Calculated properties

Crystal & System & Theory & Remark & Transition level above valence band of monoclinic HfO2 (+1/-1) [eV] & Transition level below conduction band of monoclinic HfO2 (+1/-1) [eV] & Transition level above valence band of amorphous SiO2 (+1/-1) [eV] & Transition level below conduction band of amorphous SiO2 (+1/-1) [eV] \\
\hline
H interstitial (H_i) near the interface, m-HfO$_2$(001) on a-SiO$_2$ & 6.3 Å deep in the amorphous SiO$_2$ measured from interface #1, number of bonds: 1 to O for charge +1 e, 1 to Si for charge -1 e & HSE06 & one site in one model; its depth differs with its charge; this method missed its lab check & 3.94 & 1.74 & 4.49 & 2.98 \\